At the hybrid DFT (HSE06) level, a Ti vacancy in a stack of monoclinic ZrO2(010) between TiN(001) electrodes (at interface 1 in the electrode's terminating plane, bound to 5 N + 1 O, defect density 9.2×10¹³ per cm²) (remark: one site in one model; includes a wider rearrangement of the stack; another form of the defect shifts it differently; only its sign was checked against measurements) shows a change in electron barrier height, ΔΦB,n (positive = higher EWF) of 0.03 eV.

At the rev-vdW-DF2//r2SCAN+rVV10 level, MoCl5 adsorbed on the α-cristobalite SiO2 (101) surface (4.9 single silanols nm⁻²) (molecular adsorption, coverage 0.61 nm⁻²) (remark: the same calculation in r2SCAN+rVV10 missed its lab check) shows a ΔE_ads (negative means binding) of -0.79 eV.

At the RPBE//rev-vdW-DF2 level, the reaction MoN(CO)2* → Mo(CO)2* + N* on Mo(110) (remark: this method puts whole depositions too far uphill) shows a ΔE_rxn (species adsorbed separately) of 0.14 eV.

At the DFT (r2SCAN) level, an O atom (bonded to 2 In and 2 Ga; 3.09 Å from the defect) at interstitial H (charge +1; as a hydroxyl; nearest metals Zn at 2.3 Å, In at 2.6 Å, Ga at 2.6 Å, Zn at 2.7 Å and In at 3.0 Å) in amorphous InGaZnO4 generated with a cooling rate of 270 K/ps (remark: such values missed their lab check; a learned potential made the glass) shows an oxygen-17 quadrupolar coupling C_Q of 2.92 MHz and an electric-field-gradient (EFG) asymmetry η of 0.20.

According to LAK + Landauer transport, Cu at the (20-21)[1-210] symmetric tilt grain boundary in hcp Ru (substituting for Ru, 4.18 solute atoms per nm²) (remark: the same calculation in r2SCAN missed its lab check on pure metals' clean boundaries; may not be converged) has a ΔRA relative to the clean boundary of 0.2 fΩ m², a specific resistance (resistance × area) of 0.667 fΩ m², a 1 − T̄ (T̄ = mean electron transmission probability) of 50.0 % and a conductance per area from the Landauer formula of 0.7507 ×10¹⁵ S/m².

At the ωB97X-D3(BJ) level, the abstraction reaction BBr3 + SiCl3 → BBr2 + SiBrCl3 in the gas phase shows an activation entropy ΔS‡ at 298 K and 1 bar for the doublet pathway from isolated reactants of -173.3 J/(mol K) and a ZPE(TS) − ΣZPE(isolated reactants) for the doublet path of 0.7 kJ/mol.

According to DFT (r2SCAN), an O atom (bonded to 3 Ga; 3.07 Å from the defect) at interstitial H (charge +1; as a hydroxyl; nearest metals Ga at 2.3 Å, Ga at 2.3 Å, Ga at 2.8 Å, Ga at 2.8 Å and Ga at 3.2 Å) in am-Ga2O3 (remark: not checked against measurements; a learned potential made the glass; without the cell's charged background, about 0.2 eV higher per unit of positive charge; with the core hole its sign may differ) has an initial-state oxygen 1s core-electron binding energy minus its mean value in the film without defects of -0.37 eV and a change in the atom's initial-state O 1s binding energy on introducing the defect of 0.10 eV.

At the transition-state theory on HSE06-D3(BJ)//r2SCAN+rVV10 level, the etch step (*Si)SiCl3 + Cl(g) → *Si• + SiCl4(g) (Cl• breaking the last Si-Si back bond; once the site has reacted with 2 Cl2) on (100)-(2×1) Si0.5Ge0.5 with one Cl on each dimer atom (1.22 nm^2 surface supercell) (remark: this method missed its lab check on barriers; includes the strain of a crowded layer; one random arrangement of the alloy; semilocal DFT tends to lower or remove radicals' barriers) shows a lg(k/s⁻¹) at 25 °C, reactant already adsorbed of 2.0, a lg(k/s⁻¹) at 250 °C, reactant already adsorbed of 6.4 and a lg(k/s⁻¹) at 600 °C, reactant already adsorbed of 8.8.

According to DFT-PBEsol, a carbon dopant on a silicon site (CSi) in tetragonal Ta2Si (ditantalum silicide) in I4/mcm, tetragonal (remark: not checked against measurements) has an E_f − E_f,min for C sites, Ta-rich limit bounded by zero native defect formation energy of 0.00 eV, an E_f − E_f,min for C sites, Si-rich limit bounded by zero native defect formation energy of 1.10 eV and a formation energy above that of the most favorable C site, for chemical potentials at the middle of their allowed range of 0.00 eV.

At the hybrid DFT (HSE06) level, a Si dangling bond (backed by three N) near the interface of SiO2 on Si3N4 (model 2) (2.3 Å into the amorphous Si3N4 from interface 1) (remark: one site in one model) shows a M_tot (spin) for charge state 0 of 1 μ_B, a d_min of the Si atom (bond to N, q = 0) of 1.714 Å, an IAO partial charge on Si (charge state 0) of 1.12 e and a highest Hirshfeld atomic spin density, on Si, q = 0 of 0.63 μ_B.

According to transition-state theory on r2SCAN-D4//PBE0-D3(BJ), the gas-phase reaction SiH2Br2 + NH3 → SiHBr2(NH2) + H2 (remark: not checked against measurements; the barrier from the reactants' complex may be much higher) has a log10 of the pseudo-first-order rate constant in s⁻¹ at 100 Pa of co-reactant and 200 °C of -11.5, a log10 of the pseudo-first-order rate constant in s⁻¹ at 100 Pa of co-reactant and 300 °C of -9.0 and a log10 of the pseudo-first-order rate constant in s⁻¹ at 100 Pa of co-reactant and 400 °C of -7.2.

At the r2SCAN+rVV10//rev-vdW-DF2 level, the reaction RuCp2* → Ru(Cp)* + (Cp)* on Ru/Si-terminated CsCl-type RuSi(110) (remark: the same calculation in rev-vdW-DF2 missed its lab check; the saddle is mainly another motion than the bond's breaking) shows an ETS − EIS, with the adsorbed reactant as initial state of 2.26 eV and an energy of the activated complex relative to the reactant in the gas phase of 1.52 eV.